Crystal  Method  Remark  per-path rate constant for adatom exchange with a surface atom at 25 °C [s⁻¹]  per-path rate constant for adatom exchange with a surface atom at 100 °C [s⁻¹]  per-path rate constant for adatom exchange with a surface atom at 250 °C [s⁻¹]  per-path rate constant for adatom exchange with a surface atom at 400 °C [s⁻¹]
Ru/Cu(110) (single adatom)  transition-state theory on r2SCAN+rVV10  this method missed its lab check on barriers; the adatom is metastable, as it's lower once it enters or rearranges the surface; the prefactor is assumed, and may be tenfold off  320000  7.8e+06  3e+08  2.3e+09
isolated Mo adatom on Ta(110) whose top layer contains Au at a fraction of 1/4  transition-state theory on PBEsol with r2SCAN+rVV10's prefactor  not checked against measurements; the added element's arrangement is assumed; the prefactor is assumed, and may be tenfold off  5.8e-06  0.024  330  64000
a single Mo adatom on W(110) with Pd in a quarter of its top layer  transition-state theory on RPBE with r2SCAN+rVV10's prefactor  not checked against measurements; the added element's arrangement is assumed; the prefactor is assumed, and may be tenfold off  0.0031  3.2  9000  730000
single adsorbed Ru atom on Ru(0001) surface-alloyed with Bi to 25% of the top layer  transition-state theory on RPBE with PBEsol's prefactor  not checked against measurements; the clean slab's structure differs between functionals; the added element's arrangement is assumed; the prefactor is assumed, and may be tenfold off  18  3300  1.3e+06  3.4e+07
isolated Cu adatom on Mo(110) whose top layer contains Ge at a fraction of 1/4  transition-state theory on PBEsol with r2SCAN+rVV10's prefactor  not checked against measurements; the added element's arrangement is assumed; the prefactor is assumed, and may be tenfold off  0.41  140  110000  4.2e+06